Computed values

Compound; Symmetry; System; Theory; Result
CuHgSe2; I-42d; (110) face; r²SCAN; surface energy 0.34 J/m²
NiAs-type NiPb; -; -; r²SCAN; "shear modulus 43 GPa; Young's modulus 113 GPa"
TiBe16Si15As32; I-4; -; r2SCANh; volume 18.9 Å³ per atom
MgRuB; Fddd; -; r²SCAN; volume 13.0 Å³ per atom
Sr3Ga2P4; C2/c; -; HSE06; formation energy -0.99 eV per atom
LaMg2Ni; Cmcm; -; r²SCAN; magnetic moment 0.00 μB per atom
Ba6SrZr(BO3)6; R-3; (11-20) face; G₀W₀@r2SCAN, with the vacuum from r2SCAN; "electron affinity by G0W0 -1.49 eV; ionisation energy by G0W0 at the most stable face 5.52 eV"
γ-Nb4N3; I4/mmm; -; r²SCAN; magnetic moment 0.00 μB per atom
Pb16MnTi15O48; Fm-3m; -; r2SCANh; computed band gap 2.53 eV
Mg3Rh3Ga; Cmmm; -; LDA; magnetic moment 0.00 μB per atom
Sr8Pd23AuO32; I-4m2; -; r²SCAN; "density 7.98 g/cm³; energy above competing phases 9 meV/atom; cohesive energy 4.46 eV/atom; states at Fermi level 0.15 per eV per atom"
Al2CS; I-42d; bands: hse06, direction: fastest, kelvin: 300, field: 100, length: 50; ensemble Monte Carlo (on r2SCAN's valleys corrected by HSE06); electron mobility along the field by Monte Carlo 690 cm²/(V s)